Calculated properties

| Compound | Space group | Theory | Remark | Result |
|---|---|---|---|---|
| TiV2Si6 | C222, No. 21 | DFT (r2SCAN) | - | electronic DOS at the Fermi energy 0.32 per eV per atom |
| SrMg2In2 | I4/mmm, No. 139 | DFT (r2SCAN) | - | bulk resistivity times mean free path along the axis where the product is largest 16.1 ×10⁻¹⁶ Ω m² |
| La5PtSb2 | Pbam | r2SCAN+rVV10 | - | net spin moment 0.0 μB per atom |
| Sr4Ag3Ge | Pmm2, No. 25 | DFT (r2SCAN) | metallic, and in good metals electrons carry most of the heat | K/μ 2.01; P-wave velocity VP 3.27 km s⁻¹; transverse elastic wave velocity vt 1.79 km s⁻¹; mean sound speed 1.99 km s⁻¹; Debye temperature θD 188 K; minimum lattice thermal conductivity 0.38 W m⁻¹ K⁻¹ |
| Cs3CuMn2Cl9 | C2/m, No. 12 | hybrid DFT (HSE06) | - | calculated band gap 1.6 eV |
| Ni4Pt4Ga | I4/mmm | DFT (r2SCAN) | - | NN Pt–Ga separation 2.51 angstrom; smallest nickel–nickel separation d_min 2.56 angstrom |
| Hf4VFe5 | P4/mmm, No. 123 | DFT (r2SCAN) | - | N(EF) with SOC 0.50 per eV per atom; atomization energy per atom with SOC 5.28 eV per atom |
| CaAg6F8 | R-3, No. 148 | DFT (r2SCAN) | - | E_form -1.7 eV per atom |